Compound & Space group & Case & Method & Remark & Result & measured \\
\hline
SnLi2F6 & P-31m & - & TM & - & ΔHf -2.86 eV/atom & - \\
Pd3NbTa & Cmcm & - & PET-OMAD-S (machine-learned potential) & - & cell volume per atom 15.5 Å3/atom & - \\
Ti2BiNaO6 & Pmm2 & - & HSE06 & - & computed minimum direct band gap 4.865 eV & Na0.5Bi0.5TiO3 (alloy, R3c): optical gap = 3.03 eV (ceramic, UV-visible) \\
BiGeTe2 & R-3m & - & vdW-DF & - & ΔHf -0.03 eV/atom & - \\
RhCuTe4 & P2/m & -1.6% uniaxial strain along [100] & SevenNet-l3i5 (machine-learned potential) & without LO-TO splitting & highest optical phonon frequency at Γ 186 1/cm & - \\
ordered CaAuP0.5Sb0.5 & P3m1 & pressurized to 2 GPa & HSE06 & - & computed band gap 0.00 eV & - \\
CoSrO6Cl & P312 & - & HSE06 & without LO-TO splitting & highest optical phonon frequency at Γ 796 1/cm & - \\
Bi3AsS6 & R3m & - & r2SCAN+D3(BJ) & - & computed minimum direct band gap 0.608 eV & - \\